1. SiB6CP6 [R3m]: r²SCAN+rVV10 energy of formation -0.42 eV/atom